DFT results

| formula | symmetry | system | theory | remark | result |
|---|---|---|---|---|---|
| Pd3Al | #127 | neutral point defect V_Pd (site 2 of 3), 32-atom cell | DFT-PBEsol | - | density of states within about 0.4 eV of the Fermi level 0.597 states/eV per atom |
| Ca4AuGa3 | #25 | point defect Pt_Au, 1 in 4 | OFR2 | - | density of states within about 0.4 eV of the Fermi level 0.646 states/eV per atom |
| AgBF5 | #85 | point defect O_F (2-fold site), 2.5% O | DFT (LDA) | - | density of states within about 0.4 eV of the Fermi level 0.202 states/eV per atom |
| Hf2ZrC2N | #156 | point defect B_C (next to 6 Hf), 25% B | MGGAC | - | density of states within about 0.4 eV of the Fermi level 0.216 states/eV per atom |
| HfTiSe3Te | #11 | - | r2SCAN+rVV10 | doubtful: the average over energy may be far from the value at the Fermi level itself, and can even change the other way | density of states within about 0.4 eV of the Fermi level 0.318 states/eV per atom |
| TiMo2 | #227 | point defect Mn_Mo, 1 in 16 | DFT-PBEsol | - | density of states within about 0.4 eV of the Fermi level 0.724 states/eV per atom |
| Ni3Sn | #194 | point defect Co_Sn, 1 in 6 | DFT (r2SCAN) | - | density of states within about 0.4 eV of the Fermi level 0.891 states/eV per atom; spin polarisation near the Fermi level -33.67 %; largest spin moment on one atom 2.223 μB |
| TiNbCN | #12 | - | DFT-PBEsol | - | density of states within about 0.4 eV of the Fermi level 0.376 states/eV per atom |
| B2 nickel monoaluminide | #221 | - | hybrid DFT (HSE06) | - | density of states within about 0.4 eV of the Fermi level 0.295 states/eV per atom |
| ordered Hf0.75Zr0.25C | #123 | neutral point defect V_C (next to 5 Hf and 1 Zr), 32-atom cell | BEEF-vdW | - | density of states within about 0.4 eV of the Fermi level 0.194 states/eV per atom |
| ZrFe4P2 | #136 | - | MGGAC | - | density of states within about 0.4 eV of the Fermi level 0.651 states/eV per atom; spin polarisation near the Fermi level -30.39 %; largest spin moment on one atom 2.259 μB |
| ZrTa4C3 | #194 | point defect Ge_C (site 1 of 2), 5.56% Ge | DFT (r2SCAN) | - | density of states within about 0.4 eV of the Fermi level 0.473 states/eV per atom |
| Nb2CrMn | #123 | neutral point defect V_Mn, 32-atom cell | DFT (LDA) | - | density of states within about 0.4 eV of the Fermi level 0.854 states/eV per atom |
| RhBi2 | #2 | neutral point defect O_i, 24-atom cell | hybrid DFT (HSE06) | - | density of states within about 0.4 eV of the Fermi level 0.301 states/eV per atom |
| Hf3Zr4TiN8 | Cm | neutral N vacancy (site 8 of 8), 48-atom cell | DFT-PBEsol | - | density of states within about 0.4 eV of the Fermi level 0.336 states/eV per atom |
| ZrNb3C4 | R-3m | neutral Zr vacancy, 32-atom cell | BEEF-vdW | - | density of states within about 0.4 eV of the Fermi level 0.344 states/eV per atom |